DFT results

HSE06 on r2SCAN geometries gives an O atom (bonded to 3 In and 1 Ga; 2.97 Å from the defect) at an O vacancy (charge 0; the missing O was bonded to 2 In and 1 Ga; nearest metals In at 1.9 Å, In at 2.1 Å, Ga at 2.1 Å, In at 3.4 Å and In at 3.5 Å) in a-In-Ga-O (cation ratio In:Ga = 3:1) (remark: such values missed their lab check; a learned potential made the glass; it may ionize in a larger cell) a quadrupole coupling C_Q of ¹⁷O of -3.04 MHz.

LAK on r2SCAN geometries predicts that an O atom (of a hydroxyl; neighbours Ga at 1.88 Å (which has 5 O), Ga at 1.98 Å (5 O); H at 0.969 Å; 0.97 Å from the defect) at interstitial H (charge -1; as a hydroxyl; nearest metals Ga at 2.3 Å, Ga at 2.3 Å, Zn at 2.8 Å, Zn at 3.0 Å and In at 3.0 Å) in amorphous In-Ga-Zn oxide (In:Ga:Zn = 1:2:1) (remark: such values missed their lab check; a learned potential made the glass; metals trap two of the electrons, and in HSE06 such forms are almost never as stable as charge +1; includes a lasting rearrangement of the glass; the sign means little, as η is near 1) has a quadrupole coupling C_Q of ¹⁷O of 6.51 MHz and a field-gradient asymmetry η of 0.98.

r2SCAN gives an O atom (bonded to 2 In and 1 Ga; 2.63 Å from the defect) at an O vacancy holding two H (charge 0; as two H on metals; the missing O was bonded to 3 In and 1 Zn; nearest metals In at 2.2 Å, Zn at 2.2 Å, In at 2.3 Å, In at 2.5 Å and Ga at 3.2 Å) in a-In–Ga–Zn–O with cation ratio In:Ga:Zn = 4:1:1 (remark: such values missed their lab check; a learned potential made the glass) a quadrupole coupling C_Q of ¹⁷O of 3.03 MHz and a field-gradient asymmetry η of 0.46.

r2SCAN predicts that an O atom (bonded to 1 In and 2 Ga; 3.36 Å from the defect) at an O vacancy holding one H (charge +1; as H on metal; the missing O was bonded to 3 In and 1 Ga; nearest metals In at 2.5 Å, In at 2.5 Å, In at 2.7 Å, Ga at 2.7 Å and In at 3.0 Å) in a-In-Ga-O (cation ratio In:Ga = 1:1) (remark: such values missed their lab check; a learned potential made the glass; includes a lasting rearrangement of the glass) has a quadrupole coupling C_Q of ¹⁷O of 4.72 MHz and a field-gradient asymmetry η of 0.38.

r2SCAN gives an O atom (of a hydroxyl; neighbours Zn at 2.09 Å (which has 4 O), In at 2.19 Å (6 O), In at 2.36 Å (6 O); H at 0.987 Å; 0.99 Å from the defect) at interstitial H (charge -1; as a hydroxyl; nearest metals Zn at 2.5 Å, Ga at 2.7 Å, In at 2.7 Å, Zn at 2.7 Å and In at 2.9 Å) in a-In–Ga–Zn–O with cation ratio In:Ga:Zn = 3:1:1 (remark: such values missed their lab check; a learned potential made the glass; it may ionize in a larger cell; metals trap two of the electrons, and in HSE06 such forms are almost never as stable as charge +1) a quadrupole coupling C_Q of ¹⁷O of -5.85 MHz and a field-gradient asymmetry η of 0.66.

HSE06 on r2SCAN geometries predicts that an O atom (bonded to 2 In and 1 Ga; 2.46 Å from the defect) at interstitial H (charge -1; as a hydroxyl; nearest metals Zn at 2.4 Å, Ga at 2.5 Å, Zn at 2.6 Å, Ga at 2.6 Å and In at 3.1 Å) in a-In–Ga–Zn–O with cation ratio In:Ga:Zn = 1:4:1 (remark: such values missed their lab check; a learned potential made the glass; metals trap two of the electrons, and in HSE06 such forms are almost never as stable as charge +1; includes a lasting rearrangement of the glass) has a quadrupole coupling C_Q of ¹⁷O of 5.35 MHz.

r2SCAN with semicore states gives an O atom (bonded to 1 In and 4 Zn at 2.00 to 2.17 Å) in a-In-Zn-O (cation ratio In:Zn = 1:5) (pristine, quenched model 3) (remark: such values missed their lab check; a learned potential made the glass; the sign means little, as η is near 1) a quadrupole coupling C_Q of ¹⁷O of -2.08 MHz.

LAK on r2SCAN geometries gives an O atom (bonded to 1 In, 1 Ga and 2 Zn; 3.32 Å from the defect) at an O vacancy (charge +2; the missing O was bonded to 1 In and 3 Zn; nearest metals Zn at 2.2 Å, Zn at 2.2 Å, Zn at 2.3 Å, In at 2.4 Å and Zn at 3.0 Å) in a-In–Ga–Zn–O with cation ratio In:Ga:Zn = 1:3:6 (remark: such values missed their lab check; a learned potential made the glass; includes a lasting rearrangement of the glass) a quadrupole coupling C_Q of ¹⁷O of 2.01 MHz.

HSE06 on r2SCAN geometries gives an O atom (bonded to 1 In and 2 Ga; 3.31 Å from the defect) at interstitial H (charge -1; as a hydroxyl; nearest metals Ga at 2.5 Å, Ga at 2.5 Å, Ga at 2.6 Å, Ga at 2.6 Å and Ga at 2.9 Å) in amorphous In-Ga oxide (In:Ga = 1:5) (remark: such values missed their lab check; a learned potential made the glass; metals trap two of the electrons, and in HSE06 such forms are almost never as stable as charge +1; includes a lasting rearrangement of the glass) a quadrupole coupling C_Q of ¹⁷O of 5.35 MHz.

LAK on r2SCAN geometries gives an O atom (bonded to 2 In and 2 Zn at 1.94 to 2.15 Å) in a-In–Ga–Zn–O with cation ratio In:Ga:Zn = 2:1:2 (pristine, quenched model 5) (remark: such values missed their lab check; a learned potential made the glass) a quadrupole coupling C_Q of ¹⁷O of -1.49 MHz.

r2SCAN predicts that an O atom (bonded to 2 In and 1 Ga; 2.79 Å from the defect) at an O vacancy holding two H (charge +2; as one H on metal and a hydroxyl; the missing O was bonded to 1 In, 1 Ga and 1 Zn; nearest metals Zn at 1.9 Å, Ga at 1.9 Å, In at 2.3 Å, Ga at 3.3 Å and In at 3.7 Å) in a-In–Ga–Zn–O with cation ratio In:Ga:Zn = 3:2:1 (remark: such values missed their lab check; a learned potential made the glass) has a quadrupole coupling C_Q of ¹⁷O of 5.03 MHz and a field-gradient asymmetry η of 0.45.

HSE06 on r2SCAN geometries gives an O atom (bonded to 4 Zn; 3.38 Å from the defect) at interstitial H (charge -1; as H on metal; nearest metals Zn at 1.6 Å, Zn at 1.7 Å, Zn at 2.3 Å, Zn at 2.5 Å and Ga at 2.9 Å) in a-Ga-Zn-O (cation ratio Ga:Zn = 1:2) (remark: such values missed their lab check; a learned potential made the glass; usually not the lowest form at this charge) a quadrupole coupling C_Q of ¹⁷O of 4.00 MHz.

r2SCAN gives an O atom (bonded to 4 Ga; 3.99 Å from the defect) at interstitial H (charge +1; as a hydroxyl; nearest metals Ga at 2.3 Å, Ga at 2.4 Å, Ga at 2.7 Å, Ga at 2.7 Å and Ga at 3.0 Å) in amorphous Ga2O3 (remark: such values missed their lab check; a learned potential made the glass) a quadrupole coupling C_Q of ¹⁷O of 3.80 MHz and a field-gradient asymmetry η of 0.22.

LAK on r2SCAN geometries predicts that an O atom (bonded to 2 In and 1 Ga; 3.82 Å from the defect) at an O vacancy holding two H (charge +2; as one H on metal and a hydroxyl; the missing O was bonded to 2 In and 2 Ga; nearest metals Ga at 1.8 Å, Ga at 1.9 Å, In at 2.7 Å, In at 3.2 Å and Ga at 3.5 Å) in a-In-Ga-O (cation ratio In:Ga = 2:1) (remark: such values missed their lab check; a learned potential made the glass; includes a lasting rearrangement of the glass) has a quadrupole coupling C_Q of ¹⁷O of 3.28 MHz.

LAK on r2SCAN geometries gives an O atom (bonded to 2 Ga and 1 Zn at 1.83 to 2.05 Å) in a-Ga-Zn-O (cation ratio Ga:Zn = 2:1) (pristine, quenched model 8) (remark: such values missed their lab check; a learned potential made the glass; the sign means little, as η is near 1) a quadrupole coupling C_Q of ¹⁷O of -4.46 MHz.

r2SCAN predicts that an O atom (bonded to 1 In, 1 Ga and 2 Zn; 3.42 Å from the defect) at interstitial H (charge +1; as a hydroxyl; nearest metals Zn at 2.3 Å, Ga at 2.4 Å, Zn at 2.5 Å, Ga at 2.6 Å and Zn at 3.1 Å) in a-In–Ga–Zn–O with cation ratio In:Ga:Zn = 1:1:4 (remark: such values missed their lab check; a learned potential made the glass; includes a lasting rearrangement of the glass) has a quadrupole coupling C_Q of ¹⁷O of -3.42 MHz and a field-gradient asymmetry η of 0.20.